Relaxed structures from a DFT study of interstitial H near the interface of HfO2 on Ga-terminated GaAs(001)

They can include metastable forms and reference structures, such as a clean host or a free molecule. Learned potentials proposed many of the starting structures, and made any amorphous part.

A periodic cell (As40Ga48H3Hf38O87, net moment 1 μB), relaxed in r2SCAN:
216
Lattice="11.3358 0 0 0 11.3358 0 0.2078 -0.655 27.7449" pbc="T T T"
Ga 5.517 8.305 0.244
Ga 3.378 10.858 0.193
Ga 5.857 2.824 0.432
Ga 11.079 3.037 0.371
Ga 2.479 5.571 0.45
Ga 0.357 8.227 0.557
Ga 9.152 10.764 0.576
Ga 8.719 5.583 0.78
As 4.375 1.297 1.629
As 7.181 9.654 1.647
As 4.211 6.867 1.75
As 10.008 1.353 1.799
As 1.693 9.833 1.766
As 1.359 4.054 1.897
As 7.178 4.17 1.955
As 10.147 7.034 2.023
Ga 0.196 -0.071 3.145
Ga 5.813 11.178 3.075
Ga 2.943 2.648 3.155
Ga 5.7 5.597 3.246
Ga 2.921 8.335 3.242
Ga 8.58 2.684 3.296
Ga 8.58 8.431 3.257
Ga 0.114 5.532 3.396
As 7.163 1.235 4.62
As 1.556 1.284 4.638
As 4.322 4.111 4.609
As 7.167 6.976 4.65
As 4.375 9.796 4.578
As 10.066 9.858 4.59
As 9.987 4.104 4.715
As 1.553 6.963 4.727
Ga 8.636 -0.115 6.043
Ga 5.767 2.7 6.02
Ga 5.763 8.407 6.043
Ga 2.955 11.178 6.041
Ga 0.117 2.689 6.062
Ga 2.962 5.531 6.093
Ga 8.558 5.541 6.084
Ga 0.093 8.412 6.053
As 4.365 1.286 7.435
As 9.999 6.982 7.444
As 7.192 9.813 7.44
As 10.032 1.295 7.49
As 1.526 4.11 7.46
As 7.16 4.112 7.499
As 4.371 6.976 7.487
As 1.516 9.799 7.496
Ga 2.976 2.714 8.848
Ga 0.087 5.539 8.824
Ga 0.093 -0.122 8.925
Ga 5.783 -0.107 8.862
Ga 8.614 2.705 8.915
Ga 5.768 5.565 8.924
Ga 2.934 8.373 8.916
Ga 8.576 8.389 8.854
As 1.582 1.319 10.266
As 7.181 1.279 10.316
As 4.341 4.128 10.311
As 10.031 4.17 10.299
As 1.5 6.891 10.266
As 7.183 7.016 10.318
As 4.382 9.824 10.295
As 9.938 9.798 10.293
Ga 0.213 2.78 11.643
Ga 11.352 8.301 11.587
Ga 2.984 -0.076 11.71
Ga 5.777 2.718 11.71
Ga 8.61 5.606 11.709
Ga 8.492 -0.189 11.8
Ga 2.9 5.504 11.755
Ga 5.78 8.445 11.765
As 10.104 1.331 12.906
As 1.511 9.692 12.858
As 7.177 4.214 13.118
As 4.337 6.992 13.072
As 4.39 1.355 13.192
As 9.963 7.001 13.174
As 1.524 4.093 13.264
As 7.066 9.785 13.368
Ga 11.19 10.876 14.076
Ga 8.606 2.628 14.237
Ga 2.773 8.291 14.399
Ga 5.58 5.477 14.491
Ga 0.272 5.814 14.487
Ga 6.004 0.301 14.724
Ga 3.267 2.971 14.655
Ga 8.711 8.489 14.712
O 7.575 1.278 14.908
O 9.834 9.945 14.952
O 1.618 6.981 15.064
O 4.29 4.38 15.32
H 3.309 9.278 15.472
O 0.607 -0.155 15.741
O 9.06 2.971 16.026
O 3.137 1.997 16.174
O 5.94 6.077 16.202
O 11.125 5.414 16.256
O 8.207 7.798 16.385
O 5.852 0.784 16.534
O 10.862 8.084 16.503
O 5.461 9.086 16.8
Hf 1.691 0.895 17.048
Hf 7.855 1.458 17.007
Hf 10.502 10.17 16.956
O 0.774 2.74 17.147
Hf 1.357 6.971 17.129
O 3.428 7.236 17.132
O 8.785 -0.2 17.198
O 3.372 -0.233 17.292
Hf 10.415 3.809 17.279
Hf 4.221 5.245 17.268
Hf 6.404 7.579 17.491
O 2.191 5.12 17.626
O 1.633 8.97 17.749
Hf 3.729 9.222 17.823
Hf 9.698 7.339 17.931
Hf 4.587 1.422 18.004
O 11.391 0.266 18.192
O 4.076 3.483 18.288
O 9.244 5.311 18.288
O 9.207 2.322 18.541
O 6.597 2.067 18.587
O 5.316 6.109 18.715
O 10.296 9.161 18.758
Hf 1.967 3.547 18.869
O 0.183 6.917 18.877
O 7.886 7.845 18.923
O 2.472 1.538 18.981
O 11.26 3.877 19.19
O 4.993 8.526 19.335
O 4.954 0.144 19.455
Hf 0.881 8.978 19.663
Hf 10.585 1.136 19.836
O 2.525 7.349 20.033
O 2.725 10.084 20.008
Hf 9.615 4.721 20.179
Hf 7.651 2.138 20.297
O 8.815 0.46 20.415
Hf 4.495 6.788 20.543
O 2.266 4.607 20.576
O 0.218 10.75 20.656
O 7.702 4.141 20.822
Hf 4.867 10.032 20.803
Hf 7.917 8.077 20.87
O 0.79 1.891 21.042
Hf 2.315 0.456 21.108
O 9.711 2.76 21.07
O 9.263 6.56 21.075
O 5.009 4.792 21.275
O 6.422 6.839 21.337
O 6.757 9.712 21.334
O 11.136 5.093 21.538
Hf 1.43 6.4 21.478
O 0.447 8.193 21.511
O 9.246 9.425 21.625
O 3.493 2.197 21.7
O 6.751 1.193 21.825
O 4.358 8.371 21.959
O 4.115 -0.085 22.201
Hf 3.391 4.083 22.228
Hf 8.074 -0.349 22.282
Hf 11.242 3.127 22.448
Hf 6.657 4.99 22.402
O 3.206 6.238 22.424
Hf 11.074 9.885 22.616
O 1.608 10.792 22.74
O 9.908 0.227 23.138
Hf 10.028 6.325 23.073
O 1.621 3.895 23.211
O 7.968 6.292 23.306
Hf 4.694 1.475 23.383
O 6.321 3.117 23.509
O 9.896 4.259 23.549
O 0.675 6.434 23.514
O 10.106 8.332 23.708
Hf 4.149 7.681 23.846
O 0.319 1.992 24.033
O 5.54 5.688 24.03
O 7.705 10.309 24.117
O 3.888 3.447 24.195
O 2.976 1.139 24.515
O 6.056 8.045 24.524
O 2.275 8.331 24.489
O 4.356 9.79 24.474
Hf 2.417 10.408 24.685
O 5.904 0.756 24.821
O 11.485 10.248 24.76
Hf 10.528 0.722 25.145
Hf 1.909 2.937 25.074
O 3.335 6.197 25.249
O 9.113 2.188 25.294
Hf 7.108 2.448 25.268
O 9.61 6.318 25.277
Hf 7.383 6.572 25.259
Hf 6.202 9.876 25.308
Hf 1.381 6.601 25.404
O 7.742 4.442 25.479
Hf 9.849 4.284 25.573
O 0.589 4.597 25.575
Hf 9.895 8.812 25.603
Hf 4.714 4.754 25.671
O 7.97 8.382 26.112
O 0.509 1.788 26.453
O 11.445 7.938 26.5
O 9.573 10.691 26.494
O 5.688 3.139 26.61
O 3.059 3.915 26.643
O 2.472 10.614 26.613
O 5.86 6.267 26.678
O 7.256 1.125 27.104
O 5.117 9.269 27.19
H 8.147 1.003 27.453
H 8.265 5.878 27.473
O 1.731 6.329 27.525
O 10.026 3.7 27.575

A periodic cell (As40Ga48H3Hf38O87, charge +1), relaxed in r2SCAN:
216
Lattice="11.3358 0 0 0 11.3358 0 0.2078 -0.655 27.7449" pbc="T T T"
Ga 3.372 10.864 0.183
Ga 8.336 0.32 0.271
Ga 5.528 8.319 0.251
Ga 5.956 2.703 0.442
Ga 11.143 3.014 0.396
Ga 2.52 5.566 0.466
Ga 0.422 8.183 0.58
Ga 8.749 5.536 0.805
As 4.371 1.287 1.629
As 7.205 9.767 1.553
As 9.973 1.358 1.76
As 4.228 6.885 1.754
As 1.692 9.842 1.758
As 1.38 4.076 1.912
As 7.171 4.164 1.953
As 10.152 7.044 2.01
Ga 0.152 11.247 3.111
Ga 5.81 11.183 3.079
Ga 2.958 2.661 3.16
Ga 5.713 5.613 3.245
Ga 2.928 8.352 3.246
Ga 8.612 8.518 3.191
Ga 8.61 2.712 3.293
Ga 0.121 5.554 3.41
As 1.526 1.291 4.593
As 7.172 1.258 4.603
As 4.334 4.125 4.606
As 7.185 7.038 4.589
As 4.379 9.811 4.573
As 10.067 9.876 4.597
As 9.992 4.129 4.717
As 1.562 6.982 4.729
Ga 2.941 -0.135 6.017
Ga 8.626 -0.091 6.041
Ga 5.777 2.714 6.016
Ga 5.773 8.42 6.031
Ga 0.12 2.701 6.054
Ga 2.969 5.541 6.092
Ga 8.557 5.587 6.057
Ga 0.098 8.423 6.057
As 4.359 1.3 7.417
As 10 6.997 7.44
As 7.192 9.826 7.433
As 10.034 1.31 7.481
As 1.53 4.118 7.452
As 7.166 4.143 7.477
As 4.381 6.989 7.475
As 1.521 9.817 7.485
Ga 5.775 -0.097 8.85
Ga 2.977 2.724 8.844
Ga 0.087 5.546 8.818
Ga 0.094 -0.109 8.919
Ga 8.614 2.727 8.899
Ga 5.769 5.575 8.918
Ga 2.939 8.385 8.904
Ga 8.576 8.403 8.852
As 1.582 1.328 10.263
As 7.179 1.292 10.298
As 4.343 4.136 10.307
As 10.033 4.178 10.293
As 1.505 6.9 10.255
As 7.183 7.025 10.314
As 4.381 9.832 10.29
As 9.942 9.809 10.287
Ga 0.21 2.784 11.64
Ga 11.357 8.308 11.579
Ga 2.983 -0.071 11.706
Ga 5.778 2.721 11.705
Ga 8.609 5.612 11.701
Ga 8.491 -0.176 11.786
Ga 2.898 5.51 11.751
Ga 5.778 8.451 11.759
As 10.101 1.335 12.907
As 1.51 9.699 12.86
As 7.183 4.213 13.113
As 4.339 6.995 13.072
As 4.391 1.356 13.191
As 9.966 7.006 13.163
As 1.522 4.093 13.263
As 7.064 9.796 13.359
Ga 11.185 10.88 14.079
Ga 8.605 2.628 14.243
Ga 2.765 8.286 14.391
Ga 5.576 5.461 14.477
Ga 0.262 5.809 14.483
Ga 6 0.302 14.728
Ga 3.259 2.96 14.656
Ga 8.711 8.495 14.687
O 7.562 1.289 14.922
O 9.828 9.951 14.957
O 1.614 6.972 15.059
O 4.286 4.369 15.319
H 3.282 9.267 15.49
O 0.601 -0.155 15.75
O 9.063 2.961 16.04
O 3.131 1.992 16.186
O 5.948 6.049 16.193
O 11.114 5.418 16.265
O 8.22 7.783 16.363
O 5.846 0.772 16.549
O 10.875 8.088 16.499
O 5.477 9.064 16.763
Hf 7.846 1.454 17.014
Hf 10.489 10.171 16.956
Hf 1.685 0.888 17.056
Hf 1.359 6.961 17.117
O 3.432 7.213 17.112
O 8.773 -0.203 17.214
O 0.77 2.737 17.16
O 3.369 -0.237 17.321
Hf 10.411 3.806 17.284
Hf 4.224 5.231 17.259
Hf 6.425 7.557 17.453
O 2.191 5.113 17.628
O 1.646 8.95 17.756
Hf 3.742 9.198 17.766
Hf 9.71 7.324 17.911
Hf 4.581 1.423 18.015
O 11.381 0.261 18.203
O 4.071 3.476 18.3
O 9.243 5.3 18.295
O 6.59 2.058 18.599
O 9.193 2.323 18.572
O 5.322 6.108 18.706
O 10.293 9.145 18.755
Hf 1.962 3.545 18.868
O 0.187 6.906 18.877
O 7.891 7.824 18.902
O 2.446 1.535 19.005
O 11.252 3.855 19.211
O 4.973 8.533 19.315
O 4.92 0.191 19.515
Hf 0.879 8.962 19.655
Hf 10.589 1.142 19.847
O 2.527 7.321 20.045
O 2.709 10.069 20.036
Hf 9.607 4.708 20.182
Hf 7.643 2.124 20.305
O 8.826 0.461 20.446
Hf 4.497 6.78 20.52
O 2.245 4.582 20.599
O 0.203 10.734 20.66
O 7.692 4.127 20.826
Hf 7.92 8.078 20.84
Hf 4.849 10.021 20.791
Hf 2.316 0.453 21.101
O 0.777 1.87 21.089
O 9.703 2.762 21.107
O 9.252 6.552 21.085
O 5.001 4.791 21.279
O 6.436 6.83 21.337
O 6.756 9.709 21.304
Hf 1.433 6.384 21.486
O 0.443 8.175 21.516
O 11.115 5.088 21.569
O 9.246 9.414 21.621
O 3.514 2.185 21.709
O 6.744 1.177 21.848
O 4.37 8.347 21.95
O 4.093 -0.118 22.223
Hf 3.388 4.072 22.239
Hf 8.066 -0.372 22.282
Hf 6.659 4.999 22.386
O 3.202 6.221 22.436
Hf 11.238 3.136 22.466
Hf 11.076 9.859 22.598
O 1.584 -0.535 22.747
Hf 10.025 6.327 23.07
O 9.901 0.185 23.218
O 1.627 3.881 23.237
O 7.979 6.257 23.327
Hf 4.692 1.451 23.366
O 6.333 3.087 23.534
O 0.667 6.429 23.536
O 9.912 4.248 23.637
O 10.094 8.332 23.717
Hf 4.16 7.642 23.828
O 5.554 5.651 24.041
O 0.271 2.024 24.077
O 7.666 10.279 24.1
O 3.902 3.429 24.205
O 4.383 9.758 24.435
O 2.968 1.134 24.503
O 6.055 8.002 24.53
O 2.301 8.307 24.482
Hf 2.47 10.389 24.647
O 5.891 0.74 24.849
O 0.214 10.18 24.78
Hf 10.682 0.602 25.149
Hf 1.921 2.926 25.097
O 3.35 6.165 25.244
Hf 7.043 2.419 25.271
O 9.615 6.381 25.303
Hf 7.362 6.544 25.268
Hf 6.19 9.838 25.304
Hf 1.408 6.617 25.412
O 7.771 4.395 25.468
O 9.144 2.095 25.559
Hf 9.882 4.406 25.646
O 0.611 4.619 25.615
Hf 9.872 8.754 25.625
Hf 4.718 4.73 25.69
O 7.948 8.361 26.129
O 0.588 1.742 26.479
H 8.957 1.881 26.504
O 9.585 10.659 26.465
O 5.721 3.068 26.62
O 11.428 7.931 26.554
O 2.496 10.598 26.571
O 3.082 3.892 26.658
O 5.873 6.23 26.699
O 7.432 1.006 27.245
O 5.101 9.259 27.169
H 8.386 5.78 27.392
O 1.792 6.331 27.516
O 10.064 3.657 27.584

A periodic cell (As40Ga48H3Hf38O87, charge +1), relaxed in r2SCAN:
216
Lattice="11.3358 0 0 0 11.3358 0 0.2078 -0.655 27.7449" pbc="T T T"
Ga 5.506 8.314 0.227
Ga 3.373 10.87 0.19
Ga 8.458 0.158 0.399
Ga 11.08 3.048 0.377
Ga 5.861 2.857 0.496
Ga 2.51 5.563 0.465
Ga 0.418 8.188 0.578
Ga 8.7 5.594 0.783
As 4.373 1.303 1.627
As 7.18 9.727 1.592
As 10.01 1.369 1.809
As 4.222 6.889 1.758
As 1.698 9.841 1.768
As 1.352 4.075 1.901
As 7.173 4.213 2.006
As 10.151 7.044 2.007
Ga 0.185 11.245 3.144
Ga 5.809 11.202 3.097
Ga 2.941 2.673 3.158
Ga 8.623 8.501 3.217
Ga 8.601 2.715 3.316
Ga 5.699 5.645 3.281
Ga 2.925 8.352 3.255
Ga 0.116 5.558 3.408
As 1.541 1.3 4.615
As 7.169 1.263 4.622
As 4.32 4.134 4.612
As 7.185 7.049 4.62
As 4.377 9.817 4.578
As 10.071 9.881 4.608
As 9.992 4.137 4.726
As 1.556 6.983 4.734
Ga 2.95 -0.131 6.034
Ga 5.767 2.724 6.025
Ga 5.772 8.436 6.049
Ga 8.629 -0.088 6.054
Ga 0.12 2.709 6.065
Ga 2.961 5.547 6.103
Ga 8.557 5.589 6.074
Ga 0.099 8.425 6.067
As 4.363 1.305 7.431
As 7.195 9.835 7.447
As 10.036 1.315 7.488
As 1.528 4.123 7.463
As 7.163 4.145 7.486
As 4.379 6.995 7.48
As 10.002 7.001 7.45
As 1.523 9.819 7.493
Ga 0.088 5.551 8.829
Ga 0.097 -0.106 8.927
Ga 5.779 -0.09 8.864
Ga 2.977 2.728 8.854
Ga 8.614 2.729 8.907
Ga 5.768 5.581 8.925
Ga 2.94 8.388 8.913
Ga 8.578 8.406 8.861
As 1.585 1.33 10.268
As 7.185 1.296 10.308
As 4.345 4.14 10.312
As 10.033 4.179 10.297
As 1.508 6.903 10.262
As 7.184 7.028 10.318
As 4.384 9.834 10.294
As 9.946 9.812 10.293
Ga 0.212 2.786 11.643
Ga 11.36 8.31 11.585
Ga 2.986 -0.069 11.711
Ga 5.78 2.724 11.709
Ga 8.61 5.614 11.704
Ga 8.495 -0.175 11.795
Ga 2.901 5.513 11.758
Ga 5.781 8.454 11.766
As 10.106 1.336 12.909
As 1.516 9.699 12.862
As 7.185 4.214 13.112
As 4.343 6.997 13.077
As 4.395 1.355 13.191
As 9.969 7.005 13.163
As 1.524 4.094 13.263
As 7.07 9.795 13.362
Ga 11.194 10.882 14.081
Ga 8.608 2.63 14.24
Ga 2.768 8.285 14.397
Ga 5.579 5.459 14.478
Ga 0.266 5.81 14.484
Ga 6.004 0.3 14.729
Ga 3.26 2.957 14.654
Ga 8.718 8.493 14.69
O 7.565 1.291 14.914
O 9.838 9.946 14.953
O 1.614 6.974 15.059
O 4.284 4.369 15.313
H 3.286 9.275 15.486
O 0.611 -0.159 15.75
O 9.07 2.962 16.03
O 3.139 1.983 16.178
O 5.956 6.036 16.192
O 11.126 5.413 16.261
O 8.224 7.775 16.358
O 5.856 0.764 16.547
O 10.876 8.082 16.5
O 5.483 9.051 16.746
Hf 7.856 1.453 17.008
Hf 10.5 10.165 16.956
Hf 1.696 0.885 17.059
Hf 1.361 6.953 17.123
O 3.432 7.205 17.094
O 8.786 -0.205 17.203
O 0.78 2.73 17.159
O 3.381 -0.243 17.319
Hf 10.422 3.8 17.28
Hf 4.226 5.223 17.258
Hf 6.43 7.549 17.448
O 2.196 5.109 17.639
Hf 3.747 9.189 17.747
O 1.65 8.945 17.757
Hf 9.712 7.322 17.914
Hf 4.591 1.419 18.015
O 11.395 0.25 18.204
O 4.078 3.472 18.296
O 9.246 5.297 18.285
O 6.6 2.063 18.588
O 9.207 2.319 18.554
O 5.319 6.111 18.699
O 10.297 9.144 18.756
Hf 1.968 3.537 18.88
O 0.185 6.902 18.879
O 7.892 7.825 18.896
O 2.466 1.531 19.001
O 11.261 3.862 19.201
O 4.962 8.535 19.305
O 4.941 0.191 19.511
Hf 0.882 8.966 19.661
Hf 10.584 1.131 19.838
O 2.521 7.319 20.033
O 2.708 10.076 20.045
Hf 9.61 4.705 20.174
Hf 7.645 2.123 20.3
O 8.816 0.449 20.415
Hf 4.487 6.782 20.513
O 2.258 4.568 20.61
O 0.207 10.737 20.669
O 7.693 4.128 20.813
Hf 7.921 8.075 20.836
Hf 4.844 10.022 20.782
Hf 2.306 0.443 21.121
O 0.784 1.876 21.062
O 9.707 2.751 21.086
O 9.248 6.542 21.079
O 4.992 4.796 21.261
O 6.424 6.837 21.314
O 6.75 9.7 21.291
O 11.125 5.084 21.547
Hf 1.425 6.38 21.474
O 0.447 8.177 21.517
O 9.245 9.403 21.618
O 6.756 1.178 21.839
O 3.501 2.178 21.751
O 4.356 8.349 21.95
O 4.102 -0.117 22.221
Hf 8.06 -0.371 22.261
Hf 3.404 4.074 22.26
Hf 11.248 3.128 22.445
Hf 6.655 5.015 22.361
O 3.19 6.225 22.433
Hf 11.062 9.866 22.613
O 1.584 10.785 22.764
Hf 10.019 6.319 23.068
O 9.886 0.2 23.159
O 1.629 3.88 23.243
O 7.96 6.288 23.311
Hf 4.658 1.42 23.41
O 6.33 3.115 23.481
O 0.661 6.414 23.527
O 9.892 4.25 23.564
O 10.094 8.322 23.72
Hf 4.118 7.65 23.824
O 0.298 1.989 24.043
O 5.526 5.644 24.02
O 7.65 10.287 24.085
O 3.897 3.403 24.227
O 2.956 1.11 24.536
O 6.021 7.998 24.509
O 2.256 8.305 24.513
O 4.328 9.774 24.455
Hf 2.385 10.381 24.697
O 11.461 10.228 24.791
O 5.916 0.762 24.901
Hf 10.518 0.709 25.132
Hf 1.899 2.92 25.095
Hf 7.091 2.466 25.184
O 3.314 6.146 25.228
O 9.079 2.156 25.327
O 9.605 6.317 25.291
Hf 7.371 6.551 25.254
Hf 6.166 9.821 25.271
Hf 1.367 6.587 25.411
O 7.738 4.445 25.472
Hf 9.844 4.285 25.577
O 0.581 4.583 25.611
Hf 9.88 8.779 25.617
Hf 4.71 4.734 25.68
O 7.943 8.371 26.106
O 0.496 1.784 26.46
O 9.548 10.655 26.51
O 5.76 3.087 26.624
O 11.407 7.925 26.559
O 2.451 10.604 26.621
O 3.082 3.887 26.668
O 5.84 6.258 26.674
O 5.111 9.281 27.173
O 7.568 1.113 27.476
H 8.323 1.73 27.485
H 8.242 5.884 27.475
O 1.775 6.324 27.518
O 9.961 3.658 27.58

A periodic cell (As40Ga48H3Hf38O87, charge +1), relaxed in r2SCAN:
216
Lattice="11.3358 0 0 0 11.3358 0 0.2078 -0.655 27.7449" pbc="T T T"
Ga 5.511 8.308 0.235
Ga 3.377 10.864 0.206
Ga 8.469 0.095 0.44
Ga 5.915 2.792 0.445
Ga 11.086 3.029 0.383
Ga 2.514 5.552 0.473
Ga 0.424 8.176 0.589
Ga 8.727 5.57 0.794
As 4.395 1.292 1.627
As 7.19 9.68 1.622
As 10.021 1.346 1.812
As 4.232 6.87 1.759
As 1.708 9.824 1.777
As 1.365 4.051 1.905
As 7.193 4.166 1.973
As 10.161 7.03 2.021
Ga 0.193 11.232 3.149
Ga 5.819 11.181 3.1
Ga 2.959 2.654 3.159
Ga 8.63 8.468 3.243
Ga 8.614 2.69 3.313
Ga 5.718 5.603 3.257
Ga 2.937 8.331 3.259
Ga 0.129 5.535 3.411
As 7.18 1.243 4.624
As 1.557 1.281 4.618
As 4.336 4.114 4.612
As 7.191 7.007 4.622
As 4.387 9.796 4.583
As 10.082 9.863 4.614
As 10.001 4.115 4.726
As 1.567 6.963 4.737
Ga 5.779 2.704 6.027
Ga 5.782 8.408 6.046
Ga 2.96 11.186 6.038
Ga 8.64 -0.107 6.058
Ga 0.132 2.689 6.065
Ga 2.975 5.528 6.102
Ga 8.568 5.562 6.08
Ga 0.11 8.407 6.07
As 4.373 1.287 7.433
As 7.204 9.812 7.445
As 10.047 1.297 7.491
As 1.54 4.105 7.463
As 7.173 4.123 7.492
As 4.388 6.975 7.484
As 10.011 6.982 7.452
As 1.533 9.801 7.496
Ga 0.099 5.533 8.829
Ga 0.107 -0.123 8.928
Ga 5.789 -0.11 8.863
Ga 2.987 2.711 8.855
Ga 8.624 2.71 8.91
Ga 5.777 5.563 8.928
Ga 2.95 8.371 8.915
Ga 8.588 8.389 8.862
As 1.593 1.315 10.27
As 7.193 1.277 10.309
As 4.353 4.124 10.316
As 10.042 4.164 10.298
As 1.517 6.887 10.264
As 7.191 7.013 10.319
As 4.393 9.819 10.297
As 9.954 9.796 10.293
Ga 0.22 2.772 11.644
Ga 11.37 8.297 11.584
Ga 2.996 -0.082 11.713
Ga 5.788 2.706 11.71
Ga 8.617 5.6 11.703
Ga 8.504 -0.19 11.796
Ga 2.909 5.499 11.76
Ga 5.79 8.441 11.768
As 10.114 1.323 12.911
As 1.523 9.688 12.864
As 7.193 4.198 13.11
As 4.352 6.984 13.079
As 4.402 1.341 13.196
As 9.977 6.993 13.16
As 1.53 4.08 13.265
As 7.079 9.785 13.364
Ga 11.205 10.874 14.086
Ga 8.617 2.618 14.241
Ga 2.772 8.269 14.393
Ga 5.586 5.441 14.475
Ga 0.27 5.798 14.482
Ga 6.012 0.288 14.737
Ga 3.265 2.945 14.656
Ga 8.732 8.485 14.684
O 7.569 1.284 14.921
O 9.845 9.942 14.956
O 1.613 6.967 15.057
O 4.287 4.359 15.314
H 3.279 9.273 15.483
O 0.618 -0.16 15.756
O 9.078 2.955 16.031
O 3.144 1.98 16.186
O 5.967 6.016 16.19
O 11.13 5.41 16.263
O 8.234 7.759 16.346
O 10.881 8.082 16.501
O 5.862 0.757 16.556
O 5.495 9.035 16.715
Hf 7.861 1.45 17.012
Hf 10.505 10.165 16.96
Hf 1.698 0.887 17.069
Hf 1.359 6.949 17.122
O 3.432 7.196 17.071
O 8.789 -0.209 17.209
O 0.783 2.731 17.166
O 3.386 -0.242 17.332
Hf 10.424 3.798 17.283
Hf 4.227 5.218 17.256
Hf 6.443 7.538 17.429
O 2.199 5.109 17.648
Hf 3.753 9.179 17.704
O 1.656 8.939 17.757
Hf 9.717 7.321 17.913
Hf 4.595 1.427 18.018
O 11.396 0.25 18.21
O 4.08 3.474 18.303
O 9.245 5.298 18.282
O 6.606 2.071 18.588
O 9.212 2.319 18.555
O 5.316 6.127 18.689
O 10.301 9.142 18.759
Hf 1.968 3.542 18.894
O 0.185 6.897 18.879
O 7.894 7.833 18.882
O 2.46 1.535 19.009
O 11.26 3.866 19.207
O 4.94 8.556 19.286
O 4.941 0.224 19.532
Hf 0.889 8.969 19.664
Hf 10.579 1.137 19.841
O 2.512 7.328 20.038
O 2.697 10.086 20.056
Hf 9.607 4.715 20.173
Hf 7.641 2.132 20.308
O 8.813 0.458 20.425
Hf 4.478 6.801 20.502
O 2.252 4.578 20.622
O 0.203 10.744 20.673
O 7.687 4.146 20.8
Hf 7.927 8.093 20.822
Hf 4.835 10.031 20.769
Hf 2.292 0.449 21.121
O 0.772 1.884 21.071
O 9.696 2.763 21.092
O 9.244 6.551 21.075
O 4.98 4.831 21.243
O 6.421 6.868 21.289
O 6.746 9.712 21.277
Hf 1.42 6.386 21.484
O 0.442 8.184 21.52
O 11.116 5.093 21.559
O 9.243 9.414 21.623
O 3.496 2.197 21.745
O 6.757 1.181 21.846
O 4.357 8.36 21.949
O 4.082 -0.115 22.212
Hf 8.051 -0.369 22.27
Hf 3.415 4.092 22.27
Hf 6.651 5.056 22.335
O 3.182 6.238 22.444
Hf 11.241 3.141 22.451
Hf 11.058 9.876 22.617
O 1.575 10.797 22.772
Hf 10.014 6.329 23.072
O 9.875 0.205 23.178
O 1.633 3.875 23.243
O 7.955 6.327 23.303
Hf 4.627 1.417 23.39
O 6.315 3.17 23.395
O 0.658 6.421 23.534
O 9.881 4.252 23.583
O 10.1 8.332 23.726
Hf 4.121 7.666 23.826
O 5.515 5.673 24.01
O 0.256 2.02 24.067
O 7.643 10.286 24.093
O 3.902 3.41 24.233
O 2.936 1.119 24.529
O 6.013 8.026 24.535
O 2.261 8.315 24.518
O 4.329 9.805 24.459
Hf 2.377 10.389 24.709
O 5.923 0.801 24.849
O 11.464 10.236 24.802
Hf 7.071 2.523 25.088
Hf 1.892 2.926 25.101
Hf 10.514 0.704 25.151
O 3.32 6.159 25.239
Hf 7.365 6.577 25.246
O 9.61 6.333 25.293
Hf 6.158 9.857 25.289
O 9.023 2.115 25.426
O 7.735 4.47 25.422
Hf 1.371 6.592 25.418
Hf 9.841 4.314 25.6
O 0.584 4.593 25.607
Hf 9.888 8.778 25.629
Hf 4.709 4.749 25.682
O 7.954 8.374 26.119
O 0.509 1.772 26.465
O 9.57 10.642 26.538
O 5.797 3.067 26.589
O 11.419 7.923 26.568
O 2.466 10.61 26.631
O 3.093 3.888 26.668
O 5.854 6.252 26.677
H 8.211 1.389 27.044
O 5.114 9.274 27.185
H 8.285 5.832 27.449
O 7.486 0.881 27.469
O 1.776 6.31 27.524
O 10.025 3.683 27.582
